Calculated properties

Crystal, Symmetry, Theory, HSE06 migration barrier of interstitial Cu along the lowest-energy path [eV]
Mg6TiO8, C2/m, "HSE06 (on a learned potential's structures, which DFT didn't relax again where its forces were small, with any size correction from that potential's own relaxations, and in HSE06's lattice)", 0.31